Calculated properties

Compound & Symmetry & Functional & Lowest photon energy with direct absorption coefficient α$_{dir}$ ≥ 1 μm⁻¹ [eV] & Theoretical optical absorption onset relative to E$_{g}$ [eV] & Lowest photon energy with direct absorption coefficient α$_{dir}$ ≥ 10 μm⁻¹ [eV] & α at 589 nm (direct transitions only) [per μm] & Photovoltaic efficiency limit of a 0.5 μm film from direct optical transitions [%] \\
\hline
AmAsO4 & I41/a & r2SCAN shifted to the HSE06 gap & 3.59 & 0.04 & 3.67 & 0.00 & 0.7 \\
SrCaMn(PO$_{4}$)$_{2}$ & P$\bar{1}$ & r2SCAN+U shifted to the HSE06 gap & 6.45 & 0.92 & 7.33 & 0.00 & 0.0 \\
C$_{15}$H$_{18}$ClNO & P2$_{1}$ & r2SCAN+rVV10 shifted to the HSE06 gap & 5.27 & 0.02 & 5.39 & 0.00 & 0.0 \\
Al4B6O15 & R3 & r2SCAN shifted to the HSE06 gap & 8.22 & 0.46 & 9.04 & 0.00 & 0.0 \\
C$_{12}$H$_{6}$Cl$_{4}$ & C2/c & r2SCAN+rVV10 shifted to the HSE06 gap & 4.18 & 0.18 & 4.40 & 0.00 & 0.0 \\
Rb$_{2}$InP$_{2}$S$_{7}$ & C2/m & r2SCAN+rVV10 shifted to the HSE06 gap & 3.24 & 0.29 & 4.14 & 0.00 & 2.4 \\
Na$_{2}$TlFeF$_{6}$ & R3 & r2SCAN+U shifted to the HSE06 gap & 4.20 & 0.02 & 4.26 & 0.00 & 0.0 \\
C20H14Cl2 & P21/c & r2SCAN+rVV10 shifted to the HSE06 gap & 3.22 & 0.08 & 3.39 & 0.00 & 2.6 \\
TlBiVBr$_{6}$ & P$\bar{3}$1c & r2SCAN+U+rVV10 shifted to the HSE06 gap & 3.11 & 0.12 & 4.32 & 0.00 & 3.4 \\
CsTlAg2Br4 & I222 & r2SCAN+rVV10 shifted to the HSE06 gap & 3.80 & 0.72 & 4.16 & 0.00 & 0.2 \\
cesium tetrabromogallate & Pnma & r2SCAN+rVV10 shifted to the HSE06 gap & 4.85 & 0.11 & 5.31 & 0.00 & 0.0 \\
C$_{12}$H$_{20}$Cl$_{8}$N$_{2}$Ni$_{3}$O$_{2}$ & P$\bar{1}$ & r2SCAN+rVV10 shifted to the HSE06 gap & 4.42 & 0.25 & 5.06 & 0.00 & 0.0 \\